First-principles data

We ran r2SCAN+rVV10 shifted to the HSE06 gap on CsS₂Tb in P6₃/mmc (remark: 4f levels left out) and found that its direct absorption edge (α = 1 μm⁻¹) is 3.70 eV, its computed absorption onset energy minus bandgap is 0.63 eV, its direct absorption edge (α = 10 μm⁻¹) is 3.86 eV, its α_dir(589 nm) is 0.00 per μm and its ideal solar cell efficiency for a 0.5 μm thick absorber with direct absorption only is 0.4 %. We ran r2SCAN+rVV10 shifted to the HSE06 gap on C6H4F2 in P21/c and found that its direct absorption edge (α = 1 μm⁻¹) is 5.13 eV, its computed absorption onset energy minus bandgap is 0.13 eV, its direct absorption edge (α = 10 μm⁻¹) is 5.26 eV, its α_dir(589 nm) is 0.00 per μm and its ideal solar cell efficiency for a 0.5 μm thick absorber with direct absorption only is 0.0 %. We ran r2SCAN+rVV10 shifted to the HSE06 gap on C₁₅H₁₈Cl₂O₃ in P-1 and found that its direct absorption edge (α = 1 μm⁻¹) is 5.20 eV, its computed absorption onset energy minus bandgap is 0.03 eV, its direct absorption edge (α = 10 μm⁻¹) is 5.28 eV, its α_dir(589 nm) is 0.00 per μm and its ideal solar cell efficiency for a 0.5 μm thick absorber with direct absorption only is 0.0 %. We ran r2SCAN shifted to the HSE06 gap on K₂O₇Sn₂Ti₂ in P-3m1 and found that its direct absorption edge (α = 1 μm⁻¹) is 3.43 eV, its computed absorption onset energy minus bandgap is 0.21 eV, its direct absorption edge (α = 10 μm⁻¹) is 3.74 eV, its α_dir(589 nm) is 0.00 per μm and its ideal solar cell efficiency for a 0.5 μm thick absorber with direct absorption only is 1.4 %. When Cs₂F₆NaTi in C2/m is calculated with r2SCAN+U shifted to the HSE06 gap, the direct absorption edge (α = 1 μm⁻¹) is 7.85 eV, the computed absorption onset energy minus bandgap is 4.61 eV, the direct absorption edge (α = 10 μm⁻¹) is 8.12 eV, the α_dir(589 nm) is 0.00 per μm and the ideal solar cell efficiency for a 0.5 μm thick absorber with direct absorption only is 0.2 %. We ran r2SCAN shifted to the HSE06 gap on AlH₅Ra in Pna2₁ and found that its direct absorption edge (α = 1 μm⁻¹) is 4.08 eV, its computed absorption onset energy minus bandgap is 0.32 eV, its direct absorption edge (α = 10 μm⁻¹) is 4.73 eV, its α_dir(589 nm) is 0.00 per μm and its ideal solar cell efficiency for a 0.5 μm thick absorber with direct absorption only is 0.0 %. We ran r2SCAN+U shifted to the HSE06 gap on CK₃MnO₇P in P2₁/m and found that its direct absorption edge (α = 1 μm⁻¹) is 6.27 eV, its computed absorption onset energy minus bandgap is 1.16 eV, its direct absorption edge (α = 10 μm⁻¹) is 7.35 eV, its α_dir(589 nm) is 0.00 per μm and its ideal solar cell efficiency for a 0.5 μm thick absorber with direct absorption only is 0.0 %. We ran r2SCAN+rVV10 shifted to the HSE06 gap on Br₃CsGa in P2₁/c and found that its direct absorption edge (α = 1 μm⁻¹) is 4.31 eV, its computed absorption onset energy minus bandgap is 0.01 eV, its direct absorption edge (α = 10 μm⁻¹) is 4.34 eV, its α_dir(589 nm) is 0.00 per μm and its ideal solar cell efficiency for a 0.5 μm thick absorber with direct absorption only is 0.0 %. We ran r2SCAN+rVV10 shifted to the HSE06 gap on Ca(PF6)2 in P-4m2 and found that its direct absorption edge (α = 1 μm⁻¹) is 10.94 eV, its computed absorption onset energy minus bandgap is 0.60 eV, its direct absorption edge (α = 10 μm⁻¹) is 11.32 eV, its α_dir(589 nm) is 0.00 per μm and its ideal solar cell efficiency for a 0.5 μm thick absorber with direct absorption only is 0.0 %. When C₁₂H₁₃IN₂O₄ in P2₁ is calculated with r2SCAN+rVV10 shifted to the HSE06 gap, the direct absorption edge (α = 1 μm⁻¹) is 3.93 eV, the computed absorption onset energy minus bandgap is 0.39 eV, the direct absorption edge (α = 10 μm⁻¹) is 4.13 eV, the α_dir(589 nm) is 0.00 per μm and the ideal solar cell efficiency for a 0.5 μm thick absorber with direct absorption only is 0.0 %. We ran r2SCAN shifted to the HSE06 gap on CoGaIO₆ in P-31c and found that its direct absorption edge (α = 1 μm⁻¹) is 3.75 eV, its computed absorption onset energy minus bandgap is 0.69 eV, its direct absorption edge (α = 10 μm⁻¹) is 4.32 eV, its α_dir(589 nm) is 0.00 per μm and its ideal solar cell efficiency for a 0.5 μm thick absorber with direct absorption only is 0.8 %. We ran r2SCAN+U shifted to the HSE06 gap on Rb3ZnNi2F9 in P-3m1 and found that its direct absorption edge (α = 1 μm⁻¹) is 6.35 eV, its computed absorption onset energy minus bandgap is 0.08 eV, its direct absorption edge (α = 10 μm⁻¹) is 6.57 eV, its α_dir(589 nm) is 0.00 per μm and its ideal solar cell efficiency for a 0.5 μm thick absorber with direct absorption only is 0.0 %. When F₈Lu₂Pb in C2/m is calculated with r2SCAN shifted to the HSE06 gap, the direct absorption edge (α = 1 μm⁻¹) is 7.47 eV, the computed absorption onset energy minus bandgap is 0.09 eV, the direct absorption edge (α = 10 μm⁻¹) is 7.76 eV, the α_dir(589 nm) is 0.00 per μm and the ideal solar cell efficiency for a 0.5 μm thick absorber with direct absorption only is 0.0 %. When C₇H₁₀N₂O₆ in P2₁ is calculated with r2SCAN+rVV10 shifted to the HSE06 gap, the direct absorption edge (α = 1 μm⁻¹) is 6.12 eV, the computed absorption onset energy minus bandgap is 0.08 eV, the direct absorption edge (α = 10 μm⁻¹) is 6.19 eV, the α_dir(589 nm) is 0.00 per μm and the ideal solar cell efficiency for a 0.5 μm thick absorber with direct absorption only is 0.0 %. We ran r2SCAN shifted to the HSE06 gap on Cd₂MgS₃ in Cmc2₁ and found that its direct absorption edge (α = 1 μm⁻¹) is 2.96 eV, its computed absorption onset energy minus bandgap is 0.02 eV, its direct absorption edge (α = 10 μm⁻¹) is 4.03 eV, its α_dir(589 nm) is 0.00 per μm and its ideal solar cell efficiency for a 0.5 μm thick absorber with direct absorption only is 5.0 %. When Cl₄CsInMn in P2₁/m is calculated with r2SCAN+U+rVV10 shifted to the HSE06 gap, the direct absorption edge (α = 1 μm⁻¹) is 3.61 eV, the computed absorption onset energy minus bandgap is 0.01 eV, the direct absorption edge (α = 10 μm⁻¹) is 3.71 eV, the α_dir(589 nm) is 0.00 per μm and the ideal solar cell efficiency for a 0.5 μm thick absorber with direct absorption only is 0.9 %. We ran r2SCAN+rVV10 shifted to the HSE06 gap on HgC₄N₂H₄Cl₂ in C2/m and found that its direct absorption edge (α = 1 μm⁻¹) is 3.80 eV, its computed absorption onset energy minus bandgap is 0.31 eV, its direct absorption edge (α = 10 μm⁻¹) is 3.97 eV, its α_dir(589 nm) is 0.00 per μm and its ideal solar cell efficiency for a 0.5 μm thick absorber with direct absorption only is 0.3 %. When LiAgNpCl6 in P-31c is calculated with r2SCAN+rVV10 shifted to the HSE06 gap, the direct absorption edge (α = 1 μm⁻¹) is 3.09 eV, the computed absorption onset energy minus bandgap is 0.02 eV, the direct absorption edge (α = 10 μm⁻¹) is 3.61 eV, the α_dir(589 nm) is 0.00 per μm and the ideal solar cell efficiency for a 0.5 μm thick absorber with direct absorption only is 3.5 %. We ran r2SCAN+rVV10 shifted to the HSE06 gap on CdCl₃Na in R-3 and found that its direct absorption edge (α = 1 μm⁻¹) is 5.45 eV, its computed absorption onset energy minus bandgap is 0.21 eV, its direct absorption edge (α = 10 μm⁻¹) is 6.00 eV, its α_dir(589 nm) is 0.00 per μm and its ideal solar cell efficiency for a 0.5 μm thick absorber with direct absorption only is 0.0 %. We ran r2SCAN shifted to the HSE06 gap on KAlCr2O8 in P-3m1 and found that its direct absorption edge (α = 1 μm⁻¹) is 3.81 eV, its computed absorption onset energy minus bandgap is 0.17 eV, its direct absorption edge (α = 10 μm⁻¹) is 4.00 eV, its α_dir(589 nm) is 0.00 per μm and its ideal solar cell efficiency for a 0.5 μm thick absorber with direct absorption only is 0.3 %. We ran r2SCAN shifted to the HSE06 gap on B₃Li₆O₉Y in P2₁/c and found that its direct absorption edge (α = 1 μm⁻¹) is 7.33 eV, its computed absorption onset energy minus bandgap is 0.74 eV, its direct absorption edge (α = 10 μm⁻¹) is 8.09 eV, its α_dir(589 nm) is 0.00 per μm and its ideal solar cell efficiency for a 0.5 μm thick absorber with direct absorption only is 0.0 %. We ran r2SCAN shifted to the HSE06 gap on MgNaO₆WY in P2₁ and found that its direct absorption edge (α = 1 μm⁻¹) is 5.18 eV, its computed absorption onset energy minus bandgap is 0.10 eV, its direct absorption edge (α = 10 μm⁻¹) is 5.30 eV, its α_dir(589 nm) is 0.00 per μm and its ideal solar cell efficiency for a 0.5 μm thick absorber with direct absorption only is 0.0 %. We ran r2SCAN+rVV10 shifted to the HSE06 gap on CsS₈Y₅ in C2/m and found that its direct absorption edge (α = 1 μm⁻¹) is 3.36 eV, its computed absorption onset energy minus bandgap is 0.26 eV, its direct absorption edge (α = 10 μm⁻¹) is 3.86 eV, its α_dir(589 nm) is 0.00 per μm and its ideal solar cell efficiency for a 0.5 μm thick absorber with direct absorption only is 1.6 %. We ran r2SCAN+rVV10 shifted to the HSE06 gap on C₃₂H₄₀Cl₄N₂Pd in P-1 and found that its direct absorption edge (α = 1 μm⁻¹) is 4.53 eV, its computed absorption onset energy minus bandgap is 0.98 eV, its direct absorption edge (α = 10 μm⁻¹) is 4.57 eV, its α_dir(589 nm) is 0.00 per μm and its ideal solar cell efficiency for a 0.5 μm thick absorber with direct absorption only is 0.0 %.